FeBaF4 in Cmc21 by r²SCAN+rVV10, with HSE06's ε∞ => highest vibration at Γ, with the longitudinal shift 539 cm⁻¹
post-perovskite Fe2O3 in Cmcm by r²SCAN+U, with HSE06's ε∞ => highest vibration at Γ, with the longitudinal shift 663 cm⁻¹, largest principal refractive index 2.81
MnZrO3 in R3c by r²SCAN+U, with HSE06's ε∞ => highest vibration at Γ, with the longitudinal shift 735 cm⁻¹
Ti3FeBaNa2KSi4O18 in P1 by r²SCAN+U, with HSE06's ε∞ => highest vibration at Γ, with the longitudinal shift 1074 cm⁻¹